First-principles data

Calculations on an F atom (bonded to 2 Hf of the surface) of reacted HF (split into F (on Hf) and H (on N)) on HfO$_{2}$(001) (monoclinic, aminated, 3.8 bridging NH$_{2}$ + 3.8 bridging OH per nm²) (coverage 0.95 × 10¹⁴ cm⁻²) with r2SCAN+rVV10 (remark: the surface is metastable, as it has a lower form; other products may be lower) yield a minimum adsorbate–substrate bond length d(F–Hf) of 2.13 Å, a d$_{max}$(F–Hf_surf) of 2.17 Å and a height relative to the topmost heavy atom of the surface before adsorption of -0.2 Å.